Simulation summary

formula	space group	case	method	remark	result
tetragonal Pt2Si	-	Zn incorporated on the Pt sublattice, 6.25% Zn substitution	HSE06 hybrid DFT	-	density of states within about 0.4 eV of the Fermi level 0.249 states/eV per atom
Ca2ZnGa4Al3	#21	In incorporated on the Ga sublattice (site 2 of 3), substituted fraction x = 1/12	BLYP	-	density of states within about 0.4 eV of the Fermi level 0.235 states/eV per atom
Pd9AuSn2	#123	neutral Pd vacancy (site 4 of 4), calculated in a cell of 24 atoms	WC	-	density of states within about 0.4 eV of the Fermi level 0.738 states/eV per atom
ordered Sn0.1Ge0.9	#119	Si incorporated on the Sn sublattice, substituted fraction x = 1/5	r²SCAN+SOC	-	density of states within about 0.4 eV of the Fermi level 0.024 states/eV per atom
Ca2Zn2Bi3	#2	-	r²SCAN+SOC	-	density of states within about 0.4 eV of the Fermi level 0.167 states/eV per atom
Nb4AlC3 MAX phase	-	Mo incorporated on the Nb sublattice (3-fold site), 12.5% Mo substitution	rev-vdW-DF2	-	density of states within about 0.4 eV of the Fermi level 0.357 states/eV per atom
Ti3InAl2	#123	Mo incorporated on the Ti sublattice (next to 8 Al and 4 Ti), substituted fraction x = 1/12	DFT-LDA	-	density of states within about 0.4 eV of the Fermi level 0.816 states/eV per atom
ScZrN2	#123	-	r²SCAN+SOC	-	density of states within about 0.4 eV of the Fermi level 0.218 states/eV per atom
TaPt2S3Se3	#156	-	r²SCAN+rVV10	-	density of states within about 0.4 eV of the Fermi level 0.231 states/eV per atom
HfZrTi4N6	P3m1	neutral N vacancy (site 2 of 6), 48-atom cell	r²SCAN+SOC	-	density of states within about 0.4 eV of the Fermi level 0.400 states/eV per atom
LaRu2Sb2	P4/nmm	neutral La vacancy, 30-atom cell	HSE06 hybrid DFT	-	density of states within about 0.4 eV of the Fermi level 0.469 states/eV per atom
Co8PdS8	#139	-	r2SCAN meta-GGA	-	density of states within about 0.4 eV of the Fermi level 0.483 states/eV per atom
PdSn4	#68	-	DFT (PBEsol)	-	density of states within about 0.4 eV of the Fermi level 0.385 states/eV per atom
Hf9Zr3N5F	#1	distant pair	HSE06 hybrid DFT	-	density of states within about 0.4 eV of the Fermi level 0.391 states/eV per atom
Ca3LaAl8	R3m	-	HSE06 hybrid DFT	-	density of states within about 0.4 eV of the Fermi level 0.434 states/eV per atom; shear modulus (Hill average) 41.71 GPa; Young's modulus (Hill average) 101.8 GPa; elastic constant C11 113.4 GPa; elastic constant C12 33.46 GPa; elastic constant C13 33.96 GPa
A15 Cr3Ge	-	Ni incorporated on the Ge sublattice, substituted fraction x = 1/8	r2SCAN meta-GGA	-	density of states within about 0.4 eV of the Fermi level 0.729 states/eV per atom
ordered SnSi2.5Ge1.5C2	#8	P incorporated on the Ge sublattice (next to 4 Si), 16.7% P substitution	HSE06 hybrid DFT	-	density of states within about 0.4 eV of the Fermi level 0.113 states/eV per atom
Nb2C	#164	Cd incorporated on the Nb sublattice, substituted fraction x = 1/18	r2SCAN meta-GGA	-	density of states within about 0.4 eV of the Fermi level 0.393 states/eV per atom
Au4InBiSb2	#139	-	r²SCAN+SOC	-	density of states within about 0.4 eV of the Fermi level 0.461 states/eV per atom
Sc4GaC2Sb	#187	neutral C vacancy, calculated in a cell of 32 atoms	HSE06 hybrid DFT	-	density of states within about 0.4 eV of the Fermi level 0.327 states/eV per atom
HfTa2VC3	#160	-	r2SCAN meta-GGA	-	density of states within about 0.4 eV of the Fermi level 0.549 states/eV per atom
Ti6NbBi	#38	neutral He interstitial defect, calculated in a cell of 32 atoms	DFT (PBEsol)	-	density of states within about 0.4 eV of the Fermi level 1.179 states/eV per atom
ZrNbMn2	#225	-	DFT (PBEsol)	-	density of states within about 0.4 eV of the Fermi level 0.863 states/eV per atom; spin polarisation near the Fermi level -17.12 %; largest spin moment on one atom 0.304 μB
Cs2NaTiF6	#225	neutral Cs vacancy, calculated in a cell of 30 atoms	DFT (PBEsol)	-	density of states within about 0.4 eV of the Fermi level 0.450 states/eV per atom; spin polarisation near the Fermi level 78.69 %; net spin moment of the cell 2 μB; largest spin moment on one atom 0.605 μB
Au2Cu	#139	Pd incorporated on the Au sublattice, substituted fraction x = 1/18	HISS	doubtful: the cells may differ in a second way, such as a distortion that only some of them made, so their differences needn't come from the stated change	density of states within about 0.4 eV of the Fermi level 0.195 states/eV per atom
Sr2Rh3PtGa4	#115	neutral Rh vacancy (5-fold site), calculated in a cell of 30 atoms	HSE06 hybrid DFT	-	density of states within about 0.4 eV of the Fermi level 0.344 states/eV per atom
CaZnIn	#157	Ga incorporated on the Zn sublattice, substituted fraction x = 1/9	HSE06 hybrid DFT	-	density of states within about 0.4 eV of the Fermi level 0.432 states/eV per atom
ZrTi2V2N5	#166	-	DFT (PBEsol)	-	density of states within about 0.4 eV of the Fermi level 0.561 states/eV per atom
BaSr2Pd	#63	Hf incorporated on the Sr sublattice, substituted fraction x = 1/12	DFT (PBEsol)	-	density of states within about 0.4 eV of the Fermi level 0.881 states/eV per atom
Mg6Pt5Au	#10	Ca incorporated on the Mg sublattice (next to 2 Au, 4 Mg and 6 Pt), substituted fraction x = 1/12	r2SCAN meta-GGA	-	density of states within about 0.4 eV of the Fermi level 0.245 states/eV per atom
Na2LiAu3	#194	Ag incorporated on the Na sublattice, substituted fraction x = 1/12	DFT (PBEsol)	-	density of states within about 0.4 eV of the Fermi level 0.251 states/eV per atom
Li2IrCl6	#148	-	r²SCAN+rVV10	-	density of states within about 0.4 eV of the Fermi level 0.481 states/eV per atom; spin polarisation near the Fermi level -48.81 %; largest spin moment on one atom 0.557 μB